{"compound": "Ti6BSi2", "space_group": "P-62m", "system": "+2% (0001) biaxial strain", "method": "PET-OMAD-S (machine-learned potential)", "ΔE vs. the undeformed cell [meV per atom]": 9.140, "average of the two in-plane principal stresses (tension taken as positive) [GPa]": 4.984}
{"compound": "NaAgSe", "space_group": "P4/nmm", "system": "+1.5% (001) biaxial strain", "method": "MACE-MPA-0 (machine-learned potential)", "ΔE vs. the undeformed cell [meV per atom]": 1.491, "average of the two in-plane principal stresses (tension taken as positive) [GPa]": 0.682}
{"compound": "Ge9Si", "space_group": "R3m", "system": "+1.2% (0001) biaxial strain", "method": "DFT-LDA", "ΔE vs. the undeformed cell [meV per atom]": 3.233, "average of the two in-plane principal stresses (tension taken as positive) [GPa]": 2.034}
{"compound": "MgZn3S3Te", "space_group": "P3m1", "system": "uniaxial [11-20] strain of +3%, laterally clamped", "method": "MACE-MPA-0 (machine-learned potential)", "ΔE vs. the undeformed cell [meV per atom]": 5.156, "stress along the uniaxial loading direction (positive for tension) [GPa]": 2.324}
{"compound": "LaYAl2O6", "space_group": "R32", "system": "uniaxial strain ∥ [0001]: +0.5%", "method": "GGA-PBE", "ΔE vs. the undeformed cell [meV per atom]": 0.255, "stress along the uniaxial loading direction (positive for tension) [GPa]": 1.609}
{"compound": "Pb4SSe3", "space_group": "P4/mmm", "system": "uniaxial strain ∥ [001]: -3%", "method": "GGA-PBEsol", "remark": "doubtful", "ΔE vs. the undeformed cell [meV per atom]": 12.67}
{"compound": "orthorhombic BaCl2", "space_group": "Pnma", "system": "-0.75% (100) biaxial strain", "method": "GGA-PBEsol", "ΔE vs. the undeformed cell [meV per atom]": 0.640, "average of the two in-plane principal stresses (tension taken as positive) [GPa]": -0.445}
{"compound": "Sn2Si3Ge5", "space_group": "I-4m2", "system": "+1.5% biaxial strain in the (100) plane", "method": "MACE-MPA-0 (machine-learned potential)", "ΔE vs. the undeformed cell [meV per atom]": 3.769, "average of the two in-plane principal stresses (tension taken as positive) [GPa]": 1.617}
{"compound": "A15 V3Ga", "space_group": "Pm-3n", "system": "+2.25% shear deformation between [110] and [001]", "method": "CHGNet 0.3.0 (machine-learned potential)", "ΔE vs. the undeformed cell [meV per atom]": 0.599, "shear stress component [GPa]": 0.618}
{"compound": "L12 Fe3Pt", "space_group": "Pm-3m", "system": "+1% (001) biaxial strain", "method": "EAM (force field)", "ΔE vs. the undeformed cell [meV per atom]": 0.204, "average of the two in-plane principal stresses (tension taken as positive) [GPa]": 0.130}
{"compound": "Ba2LaNbO6", "space_group": "C2/m", "system": "-3.6% (001) biaxial strain", "method": "PET-OMAD-S (machine-learned potential)", "ΔE vs. the undeformed cell [meV per atom]": 18.18, "average of the two in-plane principal stresses (tension taken as positive) [GPa]": -5.408}
{"compound": "GeSi2O6", "space_group": "C222", "system": "uniaxial strain ∥ [001]: -0.75%", "method": "PBE+D3(BJ)", "ΔE vs. the undeformed cell [meV per atom]": 0.172, "stress along the uniaxial loading direction (positive for tension) [GPa]": -0.483}
{"compound": "MoSSe", "space_group": "P-6m2", "system": "+3.6% biaxial strain in the (0001) plane, other dimensions held", "method": "PBE+D3(BJ)", "ΔE vs. the undeformed cell [meV per atom]": 34.27, "average of the two in-plane principal stresses (tension taken as positive) [GPa]": 7.961}
{"compound": "InN", "system": "-1.2% (11-20) biaxial strain", "method": "WC", "ΔE vs. the undeformed cell [meV per atom]": 3.147, "average of the two in-plane principal stresses (tension taken as positive) [GPa]": -2.537}
{"compound": "huanzalaite (MgWO4)", "system": "+1.6% (100) biaxial strain", "method": "AM05", "ΔE vs. the undeformed cell [meV per atom]": 4.186, "average of the two in-plane principal stresses (tension taken as positive) [GPa]": 3.677}
{"compound": "Ge4S2SeTe", "space_group": "Pm", "system": "+2% biaxial strain in the (001) plane", "method": "rev-vdW-DF2", "ΔE vs. the undeformed cell [meV per atom]": 4.698, "average of the two in-plane principal stresses (tension taken as positive) [GPa]": 1.599}